At the HISS level, N on O's site in amorphous InGaZnO4 of low density (5.24 g/cm³) (remark: a learned potential made the glass; not checked against measurements, and a related check on crystals missed) shows a standard deviation over sites of the reaction energy of filling the O vacancy (from ½N2, charge 0 when empty and -1 when filled, Fermi level at the conduction band minimum) of 0.58 eV and a standard deviation over sites of the reaction energy of filling the O vacancy (from ½N2, charge +2 when empty and -1 when filled, Fermi level at the conduction band minimum) of 0.56 eV.